| crystal | case | method | remark | log10(uptake rate on bare Si / uptake rate on HfO2) at 500 °C (lower bound) | log10(uptake rate on bare Si / uptake rate on HfO2) at 600 °C (lower bound) | upper limit at 500 °C of log10(uptake rate on bare Si / uptake rate on HfO2) | upper limit at 600 °C of log10(uptake rate on bare Si / uptake rate on HfO2) |
|---|---|---|---|---|---|---|---|
| clean Si(100)-p(2×2) with buckled dimers vs. amorphous HfO2 with 6.7 OH/nm² | initial uptake of BCl3 with no inhibitor, precursor at 10 Pa | transition-state theory on rev-vdW-DF2//r²SCAN+rVV10 (no better than guessing on published processes) | this method missed its lab check on sticking probabilities; first steps on ideal surfaces, not a film's selectivity; one patch of a glass that a learned potential made; the limits are for a further step that takes 1 s or no time; this approach missed its lab check on selectivity; uptake on HfO2 may be too high; uptake on bare Si may be too high | -2.7 | -4.2 | 0.0 | 0.0 |